{"compound": "a-SiO2 slab with 4.1 surface OH per nm²", "system": "reaction O-H* + Ru(cymene)(chd) → O-Ru(chd)(cymene·H)* (Ru(cymene)(chd) = (1,3-cyclohexadiene)(p-cymene)ruthenium) at a full inhibitor layer of acetic acid (bound by AcOH + OH* → C2H3O2* + H2O; 3.4 per nm²), less one molecule per cell,, 1.45 nm² cell, gas at 10 Pa", "method": "transition-state theory on ωB97M-V//r2SCAN+rVV10", "remark": "not checked against measurements; an unconfirmed saddle; one patch of a glass that a learned potential made; the product can fall back, so it assumes a further step that takes 1 s; the slab has a lower form; with estimated vibrations", "log₁₀ of the net reaction rate per surface site (s⁻¹) at 150 °C, side reactions ignored": -19.0, "log₁₀ of the net reaction rate per surface site (s⁻¹) at 250 °C, side reactions ignored": -18.4, "log₁₀ of the net reaction rate per surface site (s⁻¹) at 350 °C, side reactions ignored": -18.1}
{"compound": "NH2/NH-terminated amorphous Si3N4 (4.3 NH2/nm², 4.3 NH/nm²)", "system": "reaction [C6H5S]* + MoO2Cl2 → Cl* + [C6H5S]MoO2Cl at a full inhibitor layer of benzenethiol (bound by PhSH + NH2* → C6H5S* + NH3; 3.4 per nm²), 1.16 nm² cell, gas at 10 Pa", "method": "transition-state theory on r2SCAN+rVV10", "remark": "not checked against measurements; its edge-sharing tetrahedra may be unusually reactive; one patch of a glass that a learned potential made; the slab has a lower form; with estimated vibrations", "log₁₀ of the net reaction rate per surface site (s⁻¹) at 250 °C, side reactions ignored": -11.5, "log₁₀ of the net reaction rate per surface site (s⁻¹) at 400 °C, side reactions ignored": -9.2, "log₁₀ of the net reaction rate per surface site (s⁻¹) at 550 °C, side reactions ignored": -7.7}